crystal	symmetry	system	functional	largest lasting moment of a d shell in the paramagnet [μB]	largest instantaneous moment of a d shell [μB]	mass enhancement of the quasiparticles
Ni<sub>2</sub>Co<sub>2</sub>Fe<sub>3</sub>Mn	Amm2	under 10 GPa	PBEsol+DMFT	1.518	2.408	2.795